crystal, symmetry, case, method, remark, result
Pt₄S₄Se₃Te, "P3m1, no. 156", "neutral sulfur monovacancy (site 4 of 4), 36-site supercell", r2SCAN+rVV10, -, average outward movement of the atoms coordinating the defect site 0.002 Å; largest displacement magnitude among host-lattice atoms 0.098 Å
AgCuSn (100), "I4/mmm, no. 139", 6.2 Å slab, DFT-r2SCAN, doubtful: it includes the strain energy of another functional's geometry, surface energy σ 0.83 J/m2
Sc4CNO2, I4/mmm, "neutral O vacancy, 40-atom cell", r2SCAN+rVV10, -, mean density of states in a window of roughly ±0.4 eV centred on EF 0.207 states/eV per atom
Zr3O, R-3c, "W substituting for Zr, 16.7% W", DFT-HSE06, -, mean density of states in a window of roughly ±0.4 eV centred on EF 0.487 states/eV per atom
MgHfCuZn, F-43m, "(110) surface, 6.7 Å film", HISS, -, work function Φ 4.38 eV
FePt₂Zn, "P4/mmm, no. 123", -, rVV10+SOC, -, magnetization M 0.83 μB per atom
La₂Pd₅PtSi, "Cm, no. 8", -, N12, -, calculated band gap 0.00 eV
Zr₃B₄, "Immm, no. 71", "neutral carbon in an interstitial position, 35-site supercell, μ_B at the B-rich limit", DFT-PBEsol, -, formation energy E_f -0.10 eV